{"compound": "rock salt CZr", "method": "r²SCAN", "product of λ and the phonons' mean square energy in r2SCAN [meV²]": 470, "logarithmic mean energy of the phonons that couple in r2SCAN [meV]": 41.0}
{"compound": "Cu2InPa", "space_group": "Fm-3m", "method": "r²SCAN", "product of λ and the phonons' mean square energy in r2SCAN [meV²]": 34, "logarithmic mean energy of the phonons that couple in r2SCAN [meV]": 10.2}
{"compound": "C2N3Sc8", "space_group": "C2/m", "method": "r²SCAN", "product of λ and the phonons' mean square energy in r2SCAN [meV²]": 315, "logarithmic mean energy of the phonons that couple in r2SCAN [meV]": 38.0}
{"compound": "Ge3Sc5", "space_group": "P6_3/mcm", "method": "r²SCAN", "product of λ and the phonons' mean square energy in r2SCAN [meV²]": 122, "logarithmic mean energy of the phonons that couple in r2SCAN [meV]": 20.1, "thermodynamic critical field at 0 K [mT]": 0}
{"compound": "cubic Laves phase Al2Lu", "space_group": "Fd-3m", "method": "r²SCAN", "product of λ and the phonons' mean square energy in r2SCAN [meV²]": 216, "logarithmic mean energy of the phonons that couple [meV]": 20.0}
{"compound": "LuMgPb", "space_group": "I4/mmm", "method": "r²SCAN", "product of λ and the phonons' mean square energy in r2SCAN [meV²]": 40, "logarithmic mean energy of the phonons that couple [meV]": 11.5}
{"compound": "CO2Sc3", "space_group": "Immm", "method": "r²SCAN", "product of λ and the phonons' mean square energy in r2SCAN [meV²]": 682, "logarithmic mean energy of the phonons that couple [meV]": 44.2}
{"compound": "HfSn2", "space_group": "P6222", "method": "r²SCAN", "product of λ and the phonons' mean square energy in r2SCAN [meV²]": 66, "logarithmic mean energy of the phonons that couple [meV]": 12.1}
{"compound": "AlCY", "space_group": "Cmcm", "method": "r²SCAN", "product of λ and the phonons' mean square energy in r2SCAN [meV²]": 347, "logarithmic mean energy of the phonons that couple in r2SCAN [meV]": 32.1}
{"compound": "Cu6Sn5Y3", "space_group": "Immm", "method": "r²SCAN", "product of λ and the phonons' mean square energy in r2SCAN [meV²]": 51, "logarithmic mean energy of the phonons that couple in r2SCAN [meV]": 10.9}
{"compound": "Al2C3Zr5", "space_group": "R-3m", "method": "r²SCAN", "product of λ and the phonons' mean square energy in r2SCAN [meV²]": 293, "logarithmic mean energy of the phonons that couple in r2SCAN [meV]": 17.6}
{"compound": "NbSi3Th", "space_group": "P6_3/mmc", "method": "r²SCAN", "product of λ and the phonons' mean square energy in r2SCAN [meV²]": 212, "logarithmic mean energy of the phonons that couple [meV]": 21.6}